Calculated properties

[DFT-LDA] Pb₃GeS₄ [P4/mmm] (remark: without LO-TO splitting): highest zone-center phonon frequency = 255 cm⁻¹
[DFT (PBEsol)] Pt₂NCl [P-4m2], -0.8% biaxial strain in the (001) plane (remark: without LO-TO splitting): highest zone-center phonon frequency = 742 cm⁻¹
[DFT (PBE)] diamond (C), +1% biaxial strain in the (110) plane (remark: without LO-TO splitting): highest zone-center phonon frequency = 1287 cm⁻¹ [expt.: unstrained C (diamond, Fd-3m): highest zone-centre phonon 1332 cm⁻¹ (single crystal, Raman)]
[SevenNet-l3i5 (machine-learned potential)] Li₂YInO₄ [I-4m2] (remark: without LO-TO splitting): highest zone-center phonon frequency = 493 cm⁻¹
[PET-OMat-S (machine-learned potential)] Ni₃Cu₃Si₂ [R-3m] (remark: without LO-TO splitting): highest zone-center phonon frequency = 291 cm⁻¹
[DFT (PBE)] PdIn [Pm-3m], +3% biaxial strain in the (001) plane, other dimensions held (remark: without LO-TO splitting): highest zone-center phonon frequency = 110 cm⁻¹
[optB88-vdW] B2 RuSi, +2% biaxial strain in the (001) plane, other dimensions held (remark: without LO-TO splitting): highest zone-center phonon frequency = 160 cm⁻¹
[DFT-LDA] LiAlS₂ [R-3m] (remark: without LO-TO splitting): highest zone-center phonon frequency = 474 cm⁻¹
[PET-MAD-S 1.6 (machine-learned potential)] WS₂, 2D slab (remark: without LO-TO splitting): highest zone-center phonon frequency = 403 cm⁻¹
[DFT (PBEsol)] InGaAl₂Sb₄ [Pmm2] (remark: without LO-TO splitting): highest zone-center phonon frequency = 315 cm⁻¹
[PET-OMat-S (machine-learned potential)] Ti₃Mn [Cmmm] (remark: without LO-TO splitting): highest zone-center phonon frequency = 251 cm⁻¹
[PET-OMAD-S (machine-learned potential)] SnSb₂Te₄, 2D slab, +1.2% biaxial strain in its plane (remark: without LO-TO splitting): highest zone-center phonon frequency = 158 cm⁻¹
[r2SCAN+D3(BJ)] InGa₄AlP₆ [R3], +2% biaxial strain in the (0001) plane (remark: without LO-TO splitting): highest zone-center phonon frequency = 426 cm⁻¹
[DFT (PBE)] InScO3 [Pm-3m] (remark: without LO-TO splitting): highest zone-center phonon frequency = 644 cm⁻¹
[WC] Li2La [Fd-3m] (remark: without LO-TO splitting): highest zone-center phonon frequency = 373 cm⁻¹
[CHGNet 0.3.0+D3(BJ) (machine-learned potential)] HfSnO₄ [Cmmm], +1.6% biaxial strain in the (001) plane (remark: without LO-TO splitting): highest zone-center phonon frequency = 662 cm⁻¹